With harmonic transition-state theory on optB88-vdW//rev-vdW-DF2, we obtain for (CH3)2NNH2* → N(CH3)2* + NH2* on CH2CHCHCH2-precovered Ru(0001) (2.0 CH2CHCHCH2/nm²) (surface cell area 1.02 nm²) (remark: the same calculation in rev-vdW-DF2 missed its lab check on clean surfaces' barriers; may be too fast, as any rise to the separated fragments isn't counted) a log10 of the forward rate constant in s⁻¹ (200 °C) of 11.4, a log10 of the forward rate constant in s⁻¹ (300 °C) of 11.7 and a log10 of the forward rate constant in s⁻¹ (400 °C) of 11.9.
With harmonic transition-state theory on optB88-vdW//rev-vdW-DF2, we obtain for the elementary step Mo(CH2CHCHCH2)3* → Mo(CH2CHCHCH2)2(CH2CHCCH2)* + H* on H-covered Mo(110) with 11.4 preadsorbed H atoms per nm² (surface cell area 1.75 nm²) (remark: the same calculation in rev-vdW-DF2 missed its lab check on clean surfaces' barriers; may be too fast, as any rise to the separated fragments isn't counted) a log10 of the forward rate constant in s⁻¹ (200 °C) of 7.7, a log10 of the forward rate constant in s⁻¹ (300 °C) of 8.6, a log10 of the forward rate constant in s⁻¹ (400 °C) of 9.3 and a log10 of the reaction probability per collision from the gas (300 °C, if the layer doesn't block it) of 0.0.